- CaYO2Cl (space group C2/m), (0 1 0) surface, 3.9 Å thick film: HISS electron affinity 1.5 eV
- GaSe (gallium selenide), 2D sheet: mTASK electron affinity 2.6 eV